{"formula": "RuAl(100) slab with one Cl atom substituted at the Ru site 4.3 Å below its Al-terminated surface", "xc": "BEEF-vdW on rescaled rev-vdW-DF2 geometries", "remark": "the same calculation in rev-vdW-DF2 missed its lab check on pure metals", "E_f(Cl_Ru) vs. HCl(g) − 0.5 H2(g) and solid Ru [eV]": 3.64}